Simulation summary

amorphous GaZnO_x (Ga/Zn = 5/1), Ga atom (bonded to 4 O and 1 H; to 5 O without the defect; 2.02 Å from the defect) at an O vacancy holding one H (charge +1; as H on metal; the missing O was bonded to 3 Ga; nearest metals Ga at 1.9 Å, Ga at 2.0 Å, Ga at 2.1 Å, Ga at 3.0 Å and Ga at 3.5 Å); HSE06 on r²SCAN geometries (remark: such values missed their lab check; a learned potential made the glass); quadrupole interaction constant C_Q of the ⁷¹Ga nucleus: -21.8 MHz
the reaction AlH(EtCp)* → Al(EtCp)* + H* on Al-terminated Ni2Al3(10-11); rev-vdW-DF2 (remark: this method puts whole depositions too far uphill); reaction energy for separately adsorbed reactants and products: -0.22 eV
wurtzite-structure AlN containing 12.5 at.% strontium and 12.5 at.% tin relative to total cations, zero external stress, single Al36Sr6Sn6N48 SQS cell, concerted ferroelectric switching via layered hexagonal geometry; GGA-PBEsol (remark: the same calculation in r2SCAN+rVV10 missed its lab check; real films switch at far lower fields); intrinsic Ec from the steepest slope of the path (forward): 36.4 MV/cm; homogeneous-switching coercive field from the path's steepest slope, backward: 37.4 MV/cm
HfS2 [P-3m1], 1T, (0001)[1-100] shear, other stresses relaxed; r²SCAN+rVV10 (remark: the indices depend on the axes' setting, which may be turned 180° about c from the usual one); effective elastic constant of the slowest sound wave at shear strain γ = 7%: 2.0 GPa
gaseous SiH3(vinyl), name: vinylsilane; G0W0@ωB97X-D3(BJ)//ωB97X-D3(BJ) (remark: not checked against measurements); binding energy of occupied level 8, counted from the highest, with levels of like energy grouped: 24.5 eV
reaction HI* → H* + I* on Rh(111) precovered with 1.9 (Cp) per nm², 1.57 nm² surface supercell; harmonic transition-state theory on RPBE//rev-vdW-DF2 (remark: any barrier to entering the layer is left out; the saddle is mainly another motion than the bond's breaking); log₁₀ of the reaction probability per gas-surface collision at 300 °C, without blocking by the layer: -3.8
amorphous multicomponent oxide with In, Ga and Zn cations in a mole ratio of 1:3:6, O atom (bonded to 1 In and 3 Zn; 2.61 Å from the defect) at an O vacancy (charge 0; the missing O was bonded to 1 Ga and 3 Zn; nearest metals Zn at 1.4 Å, Ga at 1.6 Å, Zn at 2.4 Å, Zn at 2.6 Å and Zn at 3.3 Å); r²SCAN (remark: not checked against measurements; a learned potential made the glass; includes a lasting rearrangement of the glass; with the core hole its sign may differ); O 1s binding energy shift without final-state effects, relative to the O average in the defect-free film: -0.07 eV; initial-state contribution to the O 1s binding energy shift, referenced to the same atom with no defect present: 0.26 eV
reaction of OH⁻ with the SiGe oxide model cluster Ge(OH)3-OSiH3 in water that breaks the Ge–O bond, associative pathway, 6 additional explicit waters, etchant concentration 1 mol/L; r²SCAN-D4/SMD//B3LYP-D4 (remark: this method missed its lab check); G(reactant complex) − G(separated reactants) at 25 °C: -21.9 kJ mol⁻¹; Gibbs free energy of the first transition state (Ge-O bond formation) relative to the separated reactants at 25 °C: 3.0 kJ mol⁻¹; Gibbs free energy of the first intermediate (adduct) relative to the separated reactants at 25 °C: -1.2 kJ mol⁻¹; ΔG(IM2) relative to isolated reactants (adduct, T = 25 °C): -32.0 kJ mol⁻¹; Gibbs energy ΔG of the Ge–O bond-breaking transition state TS3 at 25 °C referenced to infinitely separated reactants: -2.3 kJ mol⁻¹; ΔG of the product complex vs. separated reactants (25 °C): -28.1 kJ mol⁻¹
Os [P63/mmc], tensile axis ∥ [10-10], all other σij = 0; RPBE (remark: the same calculation in r2SCAN missed its lab check; in r2SCAN an instability sets in before the peak); theoretical tensile strength, taken at the first true-stress peak: 47.6 GPa
amorphous InZnO_x (In/Zn = 1/5), O atom (bonded to 4 Zn; 3.95 Å from the defect) at interstitial H (charge +1; as a hydroxyl; nearest metals Zn at 2.4 Å, Zn at 2.4 Å, Zn at 2.6 Å, Zn at 2.6 Å and In at 2.7 Å); r²SCAN (remark: not checked against measurements; a learned potential made the glass; without the cell's charged background, about 0.2 eV higher per unit of positive charge; with the core hole its sign may differ); O 1s binding energy shift without final-state effects, relative to the O average in the defect-free film: -0.16 eV; initial-state contribution to the O 1s binding energy shift, referenced to the same atom with no defect present: 0.06 eV
amorphous HfO2 with 6.7 F per nm², Cl atom (bonded to Cl, and to Hf of the surface) of intact adsorbed Cl2, coverage 0.84 per nm²; r²SCAN+rVV10 (remark: one small patch, and a learned potential made the glass; the surface is metastable, as it has a lower form); chlorine–chlorine bond length: 2.02 Å; Cl(adsorbate)-Hf(surface) bond distance: 3.07 Å; height relative to the topmost heavy atom of the surface before adsorption: -1.4 Å
GaInO4Zn [P2/m], Hf_{In}–W_{In} center, ordered cation arrangement, In site with 6 O at 2.19 Å average plus In site with 6 O at 2.19 Å average, magnetization 1 μB in charge state +3, 2 μB in charge state +2, metastable geometry in charge state +3; HSE (remark: the pair isn't bound at some charges); mass-weighted lattice relaxation ΔQ between the +3 and +2 charge states: 2.17 amu^½ Å; ΔR_max between charge states +3 and +2: 0.11 Å
activated complex in the gas-phase protolytic reaction between Sn(CH3O)2Cl2 and CH3OH that yields Sn(CH3O)3Cl and HCl, S = 0 pathway; ωB97X-D3(BJ); magnitude of the imaginary vibrational frequency: 255 cm-1; Hirshfeld partial charge summed over the first reactant's atoms: -0.05 e
Si2Zr [Cmcm], potassium diffusion via vacancies, replacing Si, paired with a vacancy on the Si sublattice, axis lengths c < a < b; RPBE on r²SCAN geometries (remark: not checked against measurements); binding energy of the solute–vacancy pair (positive values mean binding): 0.98 eV
(0001) face of beta-Si3N4 bearing 6.0 NH2 and 6.0 NH species per square nanometre, C atom (in a molecule with no bond to the surface; bonded to 2 H and 2 C) of intact adsorbed EtCOOH, coverage = 0.67/nm2; r²SCAN+rVV10; shortest C-H bond distance: 1.09 Å; maximum bond distance r_max(C–H): 1.10 Å; min. C-C bond distance: 1.51 Å; length of the longest carbon–carbon bond: 1.52 Å; height relative to the topmost heavy atom of the surface before adsorption: 3.3 Å
initially bare Cu(111), then modified (added H: 1.5 per nm²), recoil ejection of Cu from the surface, kick along the outward normal to the Cu atom, which has 9 Cu-Cu and 1 Cu-H bonds to the surface and lies 0.96 Å below the highest atom, 0.66 nm² cell at 0 K, one trajectory after a recoil of 4.851 eV, the departing fragment being the kicked atoms with any ligands that hung on them, less any that have broken away; r²SCAN molecular dynamics; restoring (binding) force on the ejecting fragment at 145.99 fs: 0.32 eV/Å; restoring (binding) force on the ejecting fragment at 192.19 fs: 0.16 eV/Å
amorphous InGaO_x (In/Ga = 1/2), Ga atom (bonded to 4 O; 3.85 Å from the defect) at an O vacancy (charge +2; the missing O was bonded to 3 In and 1 Ga; nearest metals Ga at 2.3 Å, In at 2.3 Å, In at 2.4 Å, In at 2.7 Å and Ga at 2.9 Å); r²SCAN (remark: not checked against measurements; a learned potential made the glass; without the cell's charged background, about 0.2 eV higher per unit of positive charge; with the core hole its sign may differ); Ga 1s binding energy shift without final-state effects, relative to the Ga average in the defect-free film: 0.18 eV; initial-state contribution to the Ga 1s binding energy shift, referenced to the same atom with no defect present: 0.17 eV
F on N's site near the interface of Al2O3 on GaN(0001), 0.4 Å into the GaN from interface 1, the Ga face, (0001), of GaN against Al2O3; r²SCAN (remark: one site in one model; a metastable level in HSE06; includes a wider rearrangement of the stack; the same calculation in HSE06 missed its lab check); +1/0 CTL relative to the GaN VBM: 1.25 eV
Si(110) with a monolayer of H (one on each outermost Si atom), etch step (*Si)(*SiH)2SiF + HF(g) + NH3(g) → (*SiH)2SiF2 + *SiH + NH3(g) (HF breaking the Si-Si back bond, with NH3 as the proton's relay), 1.25 nm² supercell; transition-state theory on RPBE//r²SCAN+rVV10 (remark: r2SCAN+rVV10 missed its lab check on barriers; the saddle may be that of another motion; this method's largest rise lies between other states); base-10 logarithm of the first-order rate constant in s⁻¹ for reaction of the adsorbed reactant at 25 °C: -16.8; base-10 logarithm of the first-order rate constant in s⁻¹ for reaction of the adsorbed reactant at 250 °C: -5.0; base-10 logarithm of the first-order rate constant in s⁻¹ for reaction of the adsorbed reactant at 600 °C: 1.2
AlN, Si_{Al}–N_{i} center, charge +1, spin 1/2, about Cs symmetry, nucleus: Al with 5 N at 1.90 to 2.17 Å, 2.17 Å from the atom with the most spin; r²SCAN on HSE06 geometries (remark: the isotropic part lacks core polarization); a_iso(²⁷Al): -6.67 MHz; b(²⁷Al) = (A∥ − A_iso)/2: 0.41 MHz
amorphous multicomponent oxide with In, Ga and Zn cations in a mole ratio of 2:3:1, O atom (bonded to 1 In and 2 Zn; 3.14 Å from the defect) at an O vacancy (charge +2; the missing O was bonded to 2 In and 1 Ga; nearest metals In at 2.1 Å, In at 2.4 Å, Ga at 2.8 Å, Ga at 3.1 Å and Zn at 3.3 Å); r²SCAN (remark: such values missed their lab check; a learned potential made the glass; includes a lasting rearrangement of the glass; the sign means little, as η is near 1); C_Q(¹⁷O): -5.22 MHz; EFG asymmetry parameter η: 0.91
SiO2/Si(001) interface at a compressive biaxial strain of 1.5%, Si atom (bonded to 4 O at 1.61 to 1.62 Å; bonded to the added O; 3.4 Å into the amorphous SiO2 from the interface) at interstitial O (charge -1; spin moment 1 μB; 4.1 Å into the amorphous SiO2 from the interface) in a stack; PBEsol ΔSCF on HSE06 geometries (remark: atoms' shifts narrowly missed their lab check; one small model of the interface; includes a wider rearrangement of the stack; atoms move off their sites; a lower structure may be missing; the frozen core made Si's shifts 12% too large in test molecules; includes this model's interface dipole); ΔBE(Si 2p), final-state term, w.r.t. mean line inside defect-free Si: 2.09 eV
GaP, Ga_{i} center, total magnetic moment 1 μB for q = +2 and 0 μB for q = +1, metastable configuration at q = +1; HISS (remark: this method missed its lab check); (2+/+) level relative to the valence band maximum: 0.83 eV; (2+/+) level's depth below the conduction band minimum: 1.71 eV
uncovered, distorted (100) face of TaN in its cubic phase, Ga atom (bonded to 3 C, and to N of the surface) of intact adsorbed GaEt3, coverage = 0.65/nm2; RPBE ΔSCF on r²SCAN+rVV10 geometries (remark: its lab check passed, but had no case like this; the thin slab distorts; the surface is metastable, as it has a lower form; the slab is probably too thin, so it may be 0.4 eV off; its calibration, in a metal, may not carry over); Ga 2p3/2 core-level binding energy (CLBE, Fermi-level reference, aligned to one measured peak): 1117.02 eV
otherwise clean Si(001)-2×1, with its top layer of Ge, reaction CH2* → CH* + H* (decomposition of an adsorbed fragment; the group's H moves to a surface Ge atom that is three or more bonds from its site) bridging neighbouring atoms of two dimers in one row (Ge and Ge), 2.36 nm² cell; r²SCAN+rVV10 (remark: the surface rearranged as it relaxed); change in the slab's outward dipole per supercell on going from the initial surface to the saddle point: -0.02 e Å; Hirshfeld partial charge of the reacting Ge at the TS: 0.03 e; Hirshfeld partial charge of the reacting C at the TS: -0.26 e; Hirshfeld partial charge of the reacting H at the TS: -0.03 e
HfF4(100), ligand transfer F* + SiBr4 → Br* + SiFBr3, which hands Br to a top Hf atom (originally bonded to 6 F), 1.52 nm² cell; RPBE//r²SCAN+rVV10 (remark: r2SCAN+rVV10 missed its lab check on barriers); reaction barrier with respect to the adsorbed reactant: 1.18 eV; energy of the transition state relative to the isolated reactants: 1.87 eV; activation energy of the reverse reaction, measured from the adsorbed products: 1.17 eV
corundum (Al2O3), Ca_{Al}–H_{i} center, charge -1, spin 1/2, about C1 symmetry, nucleus: H with 2 Al at 1.91 to 1.99 Å and 6 O at 1.98 to 2.15 Å, part of the defect and with the most spin; HSE (remark: this charge is never the stable one); isotropic ¹H HFCC a_iso: 1404 MHz; T(¹H) (A∥ = A_iso + 2T): 7.34 MHz; ∫(ρ↑ − ρ↓) dV over the atom's Voronoi cell: 0.659 electrons; s contribution to the site's PAW-sphere spin magnetisation: 0.365 electrons; Np↑ − Np↓ in the atom's PAW sphere: 0.001 electrons
gaseous AsClBr, name: bromochloroarsenic; binary-encounter-Bethe (BEB) theory on G0W0 levels//ωB97X-D3(BJ) (remark: not checked against measurements); Maxwellian electron-impact ionization rate coefficient at Te = 2 eV: 4.3e-16 m³/s; Maxwellian electron-impact ionization rate coefficient at Te = 3 eV: 3.3e-15 m³/s; Maxwellian electron-impact ionization rate coefficient at Te = 5 eV: 2e-14 m³/s; Maxwellian electron-impact ionization rate coefficient at Te = 10 eV: 9.5e-14 m³/s
reactant complex of the gas-phase abstraction MoH2(EtCp)2 + OH → MoH2(cyclo[C(CH2CH2)CHCHCHCH])(EtCp) + H2O, doublet spin state; ωB97X-D3(BJ); interatomic distance R(C-H) for the bond cleaved during the reaction: 1.10 Å; Mayer bond order of the C–H bond broken in the reaction: 0.97; O-H internuclear distance for the bond formed in going from reactants to products: 2.76 Å; MBO(O–H) for the bond formed during the reaction: 0.00
LiNbO3 [R3c], (10-10) slab, LiNbO3-type structure, 13.3 Å slab, relaxed in the 1×1 cell, cut between atomic planes 1.13 Å apart, with O outermost on both sides, on one of the slab's two faces, for the outermost O atom; r²SCAN (remark: a lower magnetic state may have been missed; a lower structure may be missing; may depend on the slab's thickness); outward relaxation from the bulk position (lower of 2 distinct values): 0.80 Å; Δz relative to the bulk site, outward positive, highest of 2 distinct values: 0.86 Å; parallel (in-plane) displacement relative to the bulk-terminated site, smallest of its 2 distinct values: 1.20 Å; lateral relaxation from the bulk lattice site (higher of 2 distinct values): 1.50 Å; QTAIM charge (lower of the 2 different values it takes): -1.10 e; QTAIM charge (higher of the 2 different values it takes): -1.08 e
C-substituted BAs (F-43m, As-site dopant fraction 3.12%, dopant concentration 1.1×10²¹ cm⁻³), without spin-orbit coupling, periodic arrangement of neutral dopant atoms, undoped bulk r2SCAN cell dimensions; HSE06 on r²SCAN geometries (remark: not checked against measurements); v_doped/v_undoped (band velocity at the Fermi surface, supercell folding corrected): 0.99; Bloch character of the unfolded band at the Fermi energy: 97 %; contribution of carbon orbitals to the band on the Fermi surface (FS): 1.6 %; projection of the pristine host band onto the atom the dopant replaces, at the Fermi surface: 1.7 %
excess bromine atom in a-TaN, mean across models, saddle point controlling the easiest unbounded migration path; r²SCAN (remark: a learned potential made the glass); minimum Br–host separation: 2.43 Å; coordination of Br: 7.7